DFT results

cubic Ba2TiNbO6 (space group Fm-3m), neutral interstitial titanium, relative to the pure elements, supercell of 40 atoms by r2SCAN+SOC => formation energy 5.4 eV
tetragonal PtPd2Cu9 (space group P4/mmm), neutral palladium vacancy defect, relative to the pure elements, supercell of 48 atoms by PET-OMat-S (machine-learned potential) => formation energy 1.8 eV
rhombohedral Cd5ZnS3Se3 (space group R3), neutral cadmium vacancy defect (site 1 of 3), relative to the pure elements, supercell of 24 atoms by DFT (r2SCAN) => formation energy 3.8 eV
TaIr2Cu (space group P4/mmm), neutral Ta-on-Cu antisite, 32-atom cell, from the pure elements by r2SCAN+SOC (remark: doubtful: it includes the strain energy of another functional's geometry) => formation energy 0.0 eV
rhombohedral As3Se2 (space group R-3m), neutral selenium vacancy defect, As-rich case, periodic cell with 35 atoms by MS0 (remark: doubtful: it includes the strain energy of another functional's geometry) => formation energy -0.3 eV
La2ScFeO6 (space group P-1), neutral O interstitial, 30-atom cell, from the pure elements by DFT (PBEsol) (remark: not the ground state) => formation energy 1.1 eV
cubic TiRuRhIn (space group F-43m), neutral titanium-on-indium antisite defect, relative to the pure elements, supercell of 32 atoms by r2SCAN+rVV10 => formation energy -0.8 eV
rhombohedral Y8BTe4S3 (space group R-3m), neutral yttrium vacancy defect (6-fold site), relative to the pure elements, supercell of 32 atoms by DFT (r2SCAN) => formation energy 2.6 eV
Pb6SSeTe4 (space group P1), neutral Te vacancy (site 3 of 4), 36-atom cell, from the pure elements by DFT (r2SCAN) => formation energy 2.2 eV
tetragonal Ir2ZnGa (space group P4/mmm), neutral zinc-on-gallium antisite defect, relative to the pure elements, supercell of 32 atoms by SevenNet-0 (machine-learned potential) => formation energy 0.3 eV
tetragonal Mn2AgAl3 (space group P4/mmm), neutral aluminum vacancy defect (next to 4 Al and 8 Mn), relative to the pure elements, supercell of 24 atoms by SevenNet-l3i5 (machine-learned potential) => formation energy 2.5 eV
cubic W3Ge (space group Pm-3n), neutral hydrogen in an interstitial position, W-rich case, periodic cell with 32 atoms by hybrid DFT (HSE06) (remark: doubtful: it includes the strain energy of another functional's geometry) => formation energy 1.4 eV